First-principles data

| Formula | Symmetry | System | Method | Remark | Result |
|---|---|---|---|---|---|
| VO(OH)₂-OVO(OH)₂ in an aqueous medium | - | before reaction begins at the bond denoted by the dash | B3LYP-D4/C-PCM | - | V(central)–O(leaving) bond length 1.778 Å |
| an O vacancy in a stack of amorphous HfO2 between Ru(0001) electrodes | - | 9.3 Å from the electrode's outer plane at interface 1, in the amorphous HfO2, at a site bonded to 3 Hf, 10.5×10¹³ per cm² | HSE06 | one site in one model; run without spin | charge state of the defect when the electrode sets the Fermi level 2 e; number of electrons transferred from the defect to the electrode (Bader) 0.77; minimum Hf–Hf separation across the vacancy 3.32 Å |
| low-density a-InGaZnO₄ (ρ = 5.53 g/cm³) | - | In atom (neighbours O at 2.03, 2.09, 2.17, 2.18 and 2.21 Å; nearest metal In at 3.12 Å; 2.29 Å from the defect) at an O vacancy (charge +1; the missing O was bonded to 3 In; nearest metals In at 2.1 Å, In at 2.3 Å, In at 2.4 Å, Ga at 3.6 Å and Zn at 3.7 Å) | HSE06 on r2SCAN geometries | a learned potential made the glass; this form is never the stable one in HSE06 | s-projected atomic spin population (PAW sphere) 0.005 electrons; p component of the local spin magnetization in the PAW sphere 0.001 electrons; spin-up minus spin-down d occupation in the atom's PAW sphere 0.001 electrons |
| reaction CNH2* → NH2* + C* on N-terminated ε-TaN(10-11) | - | - | optB88-vdW//rev-vdW-DF2 | the same calculation in rev-vdW-DF2 missed its lab check | intrinsic activation energy of the surface step, from the adsorbed reactant 1.07 eV |
| low-cristobalite SiO₂ (101) facet terminated by single silanols at 4.9/nm² | - | C atom (bonded to 2 H, O and C; one of 4 alike) of intact adsorbed Hf(OEt)4, surface coverage 0.61 nm⁻² | r2SCAN+rVV10 | at best metastable, as a reacted form is lower | minimum C–H bond length 1.09 Å; longest C–H bond length 1.10 Å; bond distance R(C–O) 1.42 Å; C-C bond distance 1.51 Å; Δz above the uppermost heavy atom of the adsorbate-free surface 1.1 Å |
| unimolecular gas-phase decomposition of Sb(CF₃)Cl₂ to SbCl₂ + CF₃ | - | - | B2GP-PLYP-D3(BJ)//ωB97X-D3(BJ) | not checked against measurements | energy required to break the bond at T = 0 K 2.20 eV |
| an isolated pair of neutral Na and Lu atoms | - | lowest electronic state found, spin-unrestricted | scalar-relativistic r2SCAN | - | mean-square total spin ⟨S²⟩ at a distance of 0.6 Å 0.00; mean-square total spin ⟨S²⟩ at a distance of 0.7 Å 2.00; mean-square total spin ⟨S²⟩ at a distance of 0.8 Å 1.00; mean-square total spin ⟨S²⟩ at a distance of 0.9 Å 1.01; mean-square total spin ⟨S²⟩ at a distance of 1 Å 1.01; mean-square total spin ⟨S²⟩ at a distance of 1.1 Å 1.01 |
| B2 RuAl | Pm-3m | r2SCAN structure | r2SCAN + Boltzmann transport with a constant mean free path | this method missed its lab check | Hall carrier concentration nH at 295 K (from the magnitude of the mean RH) 4.45 ×10²² cm⁻³; Hall-effect mobility at 295 K per nm of carrier mean free path 2.52 cm²/(V s) |
| suspended 6-cation-layer-thick membrane cut parallel to the (101) plane of polar orthorhombic HfO₂ (Pmn2_1) | - | indexed on a 3.4 × 5.1 × 3.8 Å cell, 1×2 cell, with 1 × (O²⁻ added on the positive face and O²⁻ taken off on the negative face) per 52 Å² cell | r2SCAN+rVV10 | not checked against measurements; it may have no barrier to the lower form; only metastable | polar displacement ratio u_mid/u_bulk (mid-film component along u_bulk) 114 %; magnitude of the in-plane relative cation–anion displacement in the middle of the slab 0.203 Å; u_cation − u_anion at the slab center, projected on the normal pointing to the positive face 0.309 Å |
| HF on Si-terminated C54-TiSi₂(111) | - | - | detailed balance with unit sticking on RPBE//rev-vdW-DF2 | the same calculation in rev-vdW-DF2 missed its lab check on binding energies | log10 of the desorption rate constant in s⁻¹ at 200 °C 13.5; log10 of the desorption rate constant in s⁻¹ at 300 °C 13.5; log10 of the desorption rate constant in s⁻¹ at 400 °C 13.4 |
| amorphous TiO₂ with 4.1×10¹⁴ OH/cm² | - | H2 adsorbed on a full inhibitor layer of acetylacetone (enol) (bound by Hacac + OH* → C5H7O2* + H2O; 2.0 per nm²), surface cell area 1.46 nm² | optB88-vdW//r2SCAN+rVV10 | r2SCAN+rVV10 missed its lab check on layers' densities and losses; one patch of a glass that a learned potential made | molecular ΔE_ads (negative for binding) -0.17 eV |
| bare W(110) surface | - | reaction [C4H10O3P]* + Mo(CO)6 → [C4H10O3P]Mo(CO)5* + CO at a full inhibitor layer of butylphosphonic acid (bound by BuPO3H2 → PC4H10O3* + ½ H2; 5.4 per nm²), less one molecule per cell,, surface cell area 1.48 nm² | rev-vdW-DF2//r2SCAN+rVV10 | not checked against measurements; a higher saddle may lie on the way; from a constrained structure, not a true saddle; the reference layer relaxed to a lower form | ETS relative to the separated reactants 1.54 eV; ETS − EIS, with the adsorbed state as initial state (IS) 1.98 eV |